Simulation summary

Within PBEsol on r²SCAN geometries, Fe incorporated on the B sublattice (Fe(B)) in zirconium diboride (ZrB2) (P6/mmm, #191) (rich limits set by the pure elements or spontaneous vacancies, ignoring other compounds) (remark: not checked against measurements; may not be converged with the cell's size) is found to have a solution energy of Fe under Zr-rich conditions, relative to bulk Fe of 2.40 eV and a solution energy of Fe under B-rich conditions, relative to bulk Fe of 4.02 eV.